DFT results

Compound  Space group  Case  Method  Remark  d_min(Zn-Te) at the Te core [angstrom]  Longest Zn–Te bond length in the Te dislocation core [angstrom]  Homonuclear Te-Te bond length, Te core [angstrom]
ZnTe  F-43m, cubic  interstitial Frank partial, Burgers vector 1/3⟨111⟩, line along ⟨110⟩, fault plane (111), lowest core structure found, dipole array with cores 22 Å apart  r2SCAN meta-GGA  not checked against measurements  2.57  2.86  2.78